Sr3CaAs2H2 (space group No. 69) was studied in DFT-PBEsol, where its average distance from Ca to its 2 nearest neighbors equals 2.384 angstrom.